compound & symmetry & system & theory & remark & result \\
\hline
In2O & - & freestanding sheet & LDA & doubtful: it includes the strain energy of another functional's geometry & formation energy from the elements -0.7 eV atom⁻¹ \\
trigonal CNbTi & P-3m1 & superlattice with a 4 + 4 repeat & HSE06 & - & computed VBM–CBM gap 0.0 eV \\
tetragonal MgMnSe2 & P4/mmm & superlattice with a 1 + 1 repeat & r²SCAN & not the ground state & crystallographic density Dx 4.817 g/cm^3; average nearest-neighbour interatomic distance 2.734 Å; a 3.866 Å; c-axis lattice parameter 5.470 Å; average distance d_avg from Mg to the 6 nearest atoms 2.734 Å; average distance d_avg from Mn to the 6 nearest atoms 2.734 Å \\
tetragonal NiZr4 & I4/m & - & MACE-MPA-0 (machine-learned potential) & - & C44 30.79 GPa; highest zone-center phonon frequency of the computed cell 153.3 1/cm; Poisson's ratio (Hill) 0.359; longitudinal acoustic velocity (polycrystalline average) 4.649 km s⁻¹; polycrystalline transverse sound velocity 2.178 km s⁻¹; θD from the mean sound velocity 266.6 K \\